Simulation summary

r²SCAN+rVV10 gives Si<sub>2</sub>H<sub>6</sub> on the α-cristobalite SiO<sub>2</sub>(101) facet with 4.9 Si–CH<sub>3</sub> moieties per nm² (0.61 intact molecules per nm²) (remark: not checked against measurements) an adsorption energy (negative if bound) of -0.26 eV.